First-principles data

Task: estimate the HSE06 result for a substitutional Na impurity at the Ti site in B11 AuTi (space group P4/nmm) (1 in 16).
Answer: substitution energy E_sub 3.01 eV

Q: What does HSE06 give for a substitutional Al impurity at the Cd site (site 3 of 4) in ordered CdSe0.5Te0.5 (space group Cm) (1 in 16)?
A: The substitution energy E_sub is 0.84 eV.

Task: estimate the HSE06 result for Ni substituting for Pd in PdCu4 (space group C2/m) (1 in 6).
Answer: substitution energy E_sub 0.90 eV

Q: What does r2SCAN give for Ru substituting for V in A15 V3Pd (space group Pm-3n) (1 in 24)?
A: The substitution energy E_sub is -0.24 eV.